clean NiSi(010) (Pnma setting, b the shortest axis), surface Ni atom (bonded to 6 Si, and to N of the adsorbate; 1.7 Å below the adsorbate-free surface's top heavy atom) beside adsorbed atomic N, surface coverage 0.89 nm⁻² by r2SCAN ΔSCF on r2SCAN+rVV10 geometries (remark: its lab check passed, but had no case like this; the thin slab distorts; the surface is metastable, as it has a lower form) -> core-level Ni 2p3/2 binding-energy shift (relative to the substrate's own line) -0.43 eV, initial-state part of the Ni 2p3/2 shift (relative to the substrate's own line) -0.41 eV, final-state (screening) part of the Ni 2p3/2 shift (relative to the substrate's own line) -0.02 eV